First-principles data

PBEsol gives a neutral Pd vacancy defect (site 2 of 5) in AlPd$_{14}$Hf (P4/mmm, #123) (32 atoms per supercell, pure elements as reference) an energy of formation of 1.31 eV.